First-principles data

| compound | space group | theory | result |
|---|---|---|---|
| ordered Ba₀.₅Sr₁.₅Ag | C2/m | DFT-r2SCAN | nearest-neighbour Ag–Ag distance 2.91 Å; shortest Sr–Ag distance 3.28 Å; shortest Ba–Ag distance 3.42 Å |
| La₂Pd₆P₃ | P6̄2m | DFT-r2SCAN | shortest Pd–P distance 2.39 Å; shortest La–Pd distance 3.01 Å |
| Ca₃Ni₄Al₂ | C2/m | DFT-r2SCAN | shortest Ni–Al distance 2.36 Å; shortest Ca–Ni distance 2.88 Å |
| Pr₅Ga₃ | I4/mcm | DFT-r2SCAN | nearest-neighbour Ga–Ga distance 3.09 Å; nearest-neighbour Pr–Pr distance 3.09 Å; shortest Pr–Ga distance 3.13 Å |
| RbLi₃Np₂S₆ | C2/m | r2SCAN+rVV10 | shortest Li–S distance 2.40 Å; shortest Np–S distance 2.55 Å; shortest Rb–S distance 3.33 Å |
| C13H8AgF3N4O3S2 | P-1 | r2SCAN+rVV10 | shortest Ag–N distance 2.13 Å |
| Rb₄KPu₃O₁₂ | I4/m | r2SCAN+U | shortest Pu–O distance 1.82 Å; shortest K–O distance 2.53 Å; shortest Rb–O distance 3.08 Å |
| Hf₄AlC₂Bi | P6̄m2 | DFT-r2SCAN | shortest Hf–C distance 2.27 Å; shortest Hf–Al distance 3.00 Å; shortest Hf–Bi distance 3.10 Å |
| ScAuGa2 | Cmcm | DFT-r2SCAN | nearest-neighbour Ga–Ga distance 2.49 Å; shortest Au–Ga distance 2.62 Å; shortest Sc–Au distance 2.90 Å |
| C₇H₁₀O₅ | P2₁ | r2SCAN+rVV10 | shortest H–O distance 0.98 Å; shortest C–H distance 1.09 Å; shortest C–O distance 1.22 Å |
| AgBSe₂ | C2/c | DFT-r2SCAN | shortest B–Se distance 2.06 Å; shortest Ag–Se distance 2.80 Å |
| Co₃Ni₁₂Pt | P4/mmm | DFT-r2SCAN | shortest Co–Ni distance 2.44 Å; nearest-neighbour Ni–Ni distance 2.44 Å; shortest Ni–Pt distance 2.52 Å |
| AuSb | Cm | DFT-r2SCAN | shortest Au–Sb distance 2.73 Å |
| ordered TaW₀.₂₅Mo₀.₇₅ | Pmmm | DFT-r2SCAN | shortest Ta–Mo distance 2.78 Å; shortest Ta–W distance 2.79 Å |
| BaCaGeSe₄ | P2₁/m | r2SCAN+rVV10 | shortest Ge–Se distance 2.32 Å; shortest Ca–Se distance 2.96 Å; shortest Ba–Se distance 3.18 Å |
| C14H12S6 | C2/c | r2SCAN+rVV10 | shortest C–H distance 1.09 Å; nearest-neighbour C–C distance 1.35 Å; shortest C–S distance 1.73 Å |